InGaZnO4 quenched into the amorphous state at 3 K ps⁻¹, O atom (neighbours Ga at 1.83 Å (which has 4 O), Zn at 1.97 Å (5 O), In at 2.15 Å (5 O)), no defects, quench #6 by r2SCAN (remark: not checked against measurements; a learned potential made the glass) => initial-state chemical shift of the O 1s binding energy from its mean in the defect-free film -0.29 eV
amorphous In-Ga-Zn oxide (In:Ga:Zn = 5:1:3), O atom (bonded to 3 In and 1 Ga; 3.45 Å from the defect) at an O vacancy holding one H (charge +1; as H on metal; the missing O was bonded to 2 In and 2 Zn; nearest metals In at 1.9 Å, Zn at 2.0 Å, Zn at 2.4 Å, In at 2.6 Å and Ga at 3.5 Å) by r2SCAN (remark: not checked against measurements; a learned potential made the glass; without the cell's charged background, about 0.2 eV higher per unit of positive charge; with the core hole its sign may differ) => initial-state chemical shift of the O 1s binding energy from its mean in the defect-free film -0.43 eV, O 1s binding energy shift without final-state effects, relative to the same atom in the absence of the defect -0.13 eV
amorphous ternary oxide containing indium and zinc in a mole ratio of 1 to 1, O atom (bonded to 4 Zn; 3.36 Å from the defect) at an O vacancy (charge +2; the missing O was bonded to 2 In and 2 Zn; nearest metals Zn at 2.4 Å, In at 2.5 Å, Zn at 2.7 Å, In at 2.8 Å and Zn at 2.9 Å) by r2SCAN (remark: not checked against measurements; a learned potential made the glass; without the cell's charged background, about 0.2 eV higher per unit of positive charge; with the core hole its sign may differ) => initial-state chemical shift of the O 1s binding energy from its mean in the defect-free film 0.30 eV, O 1s binding energy shift without final-state effects, relative to the same atom in the absence of the defect 0.37 eV
amorphous InGaZnO_x (In/Ga/Zn molar ratio 2/3/1), O atom (bonded to 2 Ga and 1 Zn; to 3 Ga without the defect; 3.20 Å from the defect) at an O vacancy with one H 3.9 Å away (charge -1; as H on metal; the missing O was bonded to 1 In, 2 Ga and 1 Zn; the metals nearest to the vacant site are Zn at 1.5 Å, Ga at 1.8 Å, Ga at 2.1 Å, Zn at 2.6 Å and In at 3.6 Å) by r2SCAN (remark: not checked against measurements; a learned potential made the glass; metals trap two of the electrons, and in HSE06 such forms are almost never as stable as charge +1; without the cell's charged background, about 0.2 eV higher per unit of positive charge; with the core hole its sign may differ) => initial-state chemical shift of the O 1s binding energy from its mean in the defect-free film -0.62 eV, O 1s binding energy shift without final-state effects, relative to the same atom in the absence of the defect -0.58 eV
amorphous In-Ga oxide (In:Ga = 1:1), O atom (bonded to 1 In and 2 Ga; 2.99 Å from the defect) at an O vacancy (charge 0; the missing O was bonded to 3 Ga; nearest metals Ga at 1.4 Å, Ga at 1.9 Å, Ga at 2.3 Å, In at 3.4 Å and Ga at 3.7 Å) by r2SCAN (remark: not checked against measurements; a learned potential made the glass; with the core hole its sign may differ) => initial-state chemical shift of the O 1s binding energy from its mean in the defect-free film 0.08 eV, O 1s binding energy shift without final-state effects, relative to the same atom in the absence of the defect -0.28 eV
amorphous InGaZnO_x (In/Ga/Zn molar ratio 3/2/1), O atom (bonded to 2 In and 1 Ga; 3.98 Å from the defect) at interstitial H (charge -1; as a hydroxyl; nearest metals Ga at 2.4 Å, In at 2.5 Å, In at 2.8 Å, In at 3.0 Å and In at 3.6 Å) by r2SCAN (remark: not checked against measurements; a learned potential made the glass; it may ionize in a larger cell; metals trap two of the electrons, and in HSE06 such forms are almost never as stable as charge +1; without the cell's charged background, about 0.2 eV higher per unit of positive charge; with the core hole its sign may differ) => initial-state chemical shift of the O 1s binding energy from its mean in the defect-free film -0.31 eV, O 1s binding energy shift without final-state effects, relative to the same atom in the absence of the defect 0.08 eV
amorphous In-Zn oxide (In:Zn = 5:1), O atom (bonded to 2 In and 1 Zn; 3.86 Å from the defect) at an O vacancy (charge 0; the missing O was bonded to 3 In and 1 Zn; nearest metals In at 2.0 Å, In at 2.2 Å, In at 2.5 Å, Zn at 3.3 Å and In at 3.5 Å) by r2SCAN (remark: not checked against measurements; a learned potential made the glass; it may ionize in a larger cell; with the core hole its sign may differ) => initial-state chemical shift of the O 1s binding energy from its mean in the defect-free film 0.09 eV, O 1s binding energy shift without final-state effects, relative to the same atom in the absence of the defect -0.14 eV
amorphous ternary oxide containing indium and zinc in a mole ratio of 2 to 1, O atom (bonded to 2 In and 1 Zn; 3.30 Å from the defect) at interstitial H (charge +1; as a hydroxyl; nearest metals In at 2.7 Å, In at 2.8 Å, Zn at 2.8 Å, In at 2.9 Å and In at 3.1 Å) by r2SCAN (remark: not checked against measurements; a learned potential made the glass; without the cell's charged background, about 0.2 eV higher per unit of positive charge; with the core hole its sign may differ) => initial-state chemical shift of the O 1s binding energy from its mean in the defect-free film -0.26 eV, O 1s binding energy shift without final-state effects, relative to the same atom in the absence of the defect 0.02 eV
amorphous Ga-Zn oxide (Ga:Zn = 2:1), O atom (bonded to 2 Ga and 1 Zn; 3.41 Å from the defect) at an O vacancy (charge +2; the missing O was bonded to 2 Ga and 1 Zn; nearest metals Zn at 1.7 Å, Ga at 2.2 Å, Ga at 2.6 Å, Ga at 3.1 Å and Zn at 3.1 Å) by r2SCAN (remark: not checked against measurements; a learned potential made the glass; includes a lasting rearrangement of the glass; without the cell's charged background, about 0.2 eV higher per unit of positive charge; with the core hole its sign may differ) => initial-state chemical shift of the O 1s binding energy from its mean in the defect-free film -0.15 eV, O 1s binding energy shift without final-state effects, relative to the same atom in the absence of the defect 0.26 eV
amorphous In-Ga-Zn oxide (In:Ga:Zn = 1:2:1), O atom (bonded to 1 In, 1 Ga and 1 Zn; 2.73 Å from the defect) at an O vacancy holding one H (charge +1; as H on metal; the missing O was bonded to 2 Ga and 1 Zn; nearest metals Ga at 1.7 Å, Zn at 2.2 Å, Ga at 2.9 Å, Ga at 3.0 Å and Zn at 3.3 Å) by r2SCAN (remark: not checked against measurements; a learned potential made the glass; includes a lasting rearrangement of the glass; without the cell's charged background, about 0.2 eV higher per unit of positive charge; with the core hole its sign may differ) => initial-state chemical shift of the O 1s binding energy from its mean in the defect-free film 0.12 eV, O 1s binding energy shift without final-state effects, relative to the same atom in the absence of the defect 0.06 eV
amorphous InGaZnO_x (In/Ga/Zn molar ratio 2/1/1), O atom (bonded to 4 In; 3.39 Å from the defect) at interstitial H (charge -1; as H on metal; nearest metals In at 1.8 Å, In at 2.1 Å, In at 2.8 Å, Ga at 3.1 Å and In at 3.2 Å) by r2SCAN (remark: not checked against measurements; a learned potential made the glass; usually not the lowest form at this charge; without the cell's charged background, about 0.2 eV higher per unit of positive charge; with the core hole its sign may differ) => initial-state chemical shift of the O 1s binding energy from its mean in the defect-free film 0.30 eV, O 1s binding energy shift without final-state effects, relative to the same atom in the absence of the defect 0.09 eV
amorphous ternary oxide containing gallium and zinc in a mole ratio of 5 to 1, O atom (bonded to 2 Ga and 1 Zn; 3.06 Å from the defect) at an O vacancy (charge +2; the missing O was bonded to 2 Ga and 1 Zn; nearest metals Ga at 2.1 Å, Ga at 2.5 Å, Zn at 2.6 Å, Ga at 2.9 Å and Ga at 3.3 Å) by r2SCAN (remark: not checked against measurements; a learned potential made the glass; includes a lasting rearrangement of the glass; without the cell's charged background, about 0.2 eV higher per unit of positive charge; with the core hole its sign may differ) => initial-state chemical shift of the O 1s binding energy from its mean in the defect-free film 0.35 eV, O 1s binding energy shift without final-state effects, relative to the same atom in the absence of the defect 0.24 eV
amorphous ternary oxide containing gallium and zinc in a mole ratio of 1 to 2, O atom (bonded to 2 Ga and 1 Zn; to 1 Ga and 2 Zn without the defect; 2.79 Å from the defect) at interstitial H (charge -1; as H on metal; nearest metals Ga at 1.5 Å, Ga at 2.6 Å, Zn at 2.9 Å, Zn at 3.0 Å and Ga at 3.1 Å) by r2SCAN (remark: not checked against measurements; a learned potential made the glass; usually not the lowest form at this charge; includes a lasting rearrangement of the glass; without the cell's charged background, about 0.2 eV higher per unit of positive charge; with the core hole its sign may differ) => initial-state chemical shift of the O 1s binding energy from its mean in the defect-free film 0.23 eV, O 1s binding energy shift without final-state effects, relative to the same atom in the absence of the defect 0.43 eV
amorphous In-Ga-Zn oxide (In:Ga:Zn = 1:3:6), O atom (bonded to 1 In, 1 Ga and 1 Zn; 3.22 Å from the defect) at interstitial H (charge -1; as H on metal; nearest metals Zn at 1.6 Å, Zn at 1.7 Å, Zn at 2.9 Å, Zn at 3.1 Å and Zn at 3.2 Å) by r2SCAN (remark: not checked against measurements; a learned potential made the glass; usually not the lowest form at this charge; includes a lasting rearrangement of the glass; without the cell's charged background, about 0.2 eV higher per unit of positive charge; with the core hole its sign may differ) => initial-state chemical shift of the O 1s binding energy from its mean in the defect-free film -0.23 eV, O 1s binding energy shift without final-state effects, relative to the same atom in the absence of the defect -0.27 eV
amorphous ternary oxide containing indium and gallium in a mole ratio of 1 to 2, O atom (bonded to 1 In and 2 Ga; 2.57 Å from the defect) at interstitial H (charge -1; as H on metal; nearest metals In at 1.8 Å, In at 2.0 Å, Ga at 2.7 Å, Ga at 2.9 Å and Ga at 3.0 Å) by r2SCAN (remark: not checked against measurements; a learned potential made the glass; usually not the lowest form at this charge; without the cell's charged background, about 0.2 eV higher per unit of positive charge; with the core hole its sign may differ) => initial-state chemical shift of the O 1s binding energy from its mean in the defect-free film -0.23 eV, O 1s binding energy shift without final-state effects, relative to the same atom in the absence of the defect -0.01 eV
amorphous ternary oxide containing indium and gallium in a mole ratio of 2 to 1, O atom (bonded to 2 In and 1 Ga; 2.99 Å from the defect) at interstitial H (charge -1; as a hydroxyl; nearest metals Ga at 2.6 Å, In at 2.7 Å, In at 2.7 Å, In at 2.8 Å and Ga at 3.0 Å) by r2SCAN (remark: not checked against measurements; a learned potential made the glass; it may ionize in a larger cell; metals trap two of the electrons, and in HSE06 such forms are almost never as stable as charge +1; without the cell's charged background, about 0.2 eV higher per unit of positive charge; with the core hole its sign may differ) => initial-state chemical shift of the O 1s binding energy from its mean in the defect-free film -0.09 eV, O 1s binding energy shift without final-state effects, relative to the same atom in the absence of the defect -0.04 eV